ThFeAl (Imma)
functional: r²SCAN
B$_0$: 86 GPa

AlC$_2$Ti$_3$ (P6$_3$/mmc, No. 194), temperature: 300, doping: 20
functional: a constant relaxation time in r²SCAN
n-type Seebeck coefficient S (CRTA, n = 10²⁰ cm⁻³, T = 300 K): 12 uV/K
thermopower at 300 K for hole doping of 10²⁰ cm⁻³ within the constant scattering time approximation: 12 uV/K

orthorhombic BaF$_2$ (Pnma, No. 62)
functional: HSE06
computed bandgap: 9.12 eV
measured: BaF2 (Fm-3m): band gap 10.6 eV

FeO$_6$SbV (P4$_2$nm, No. 102)
functional: r²SCANh
electronic band gap (r2SCANh hybrid meta-GGA): 2.37 eV
ΔE$_g$ (smallest vertical gap minus band gap, r²SCANh): 0.00 eV

LiGe3SbTe5 (R3m)
functional: HSE06+D3
computed bandgap: 0.76 eV

AsIrTe (P2$_1$3, No. 198)
functional: AMSET (on r²SCAN's bands)
electron mobility (μ$_e$) of the cell's absorber: 96.8 cm²/Vs
μ$_h$ in the photovoltaic cell: 316.3 cm²/Vs

B$_2$V$_3$(211) (P4/mbm, No. 127)
functional: r²SCAN
surface energy σ: 3.69 J/m2

CdCl$_4$Na$_2$ (Pbam, No. 55)
functional: G₀W₀@r²SCAN
minimum direct gap from r²SCAN-based G₀W₀: 6.57 eV
E$_g$,dir − E$_g$ (G0W0 on r2SCAN): 0.05 eV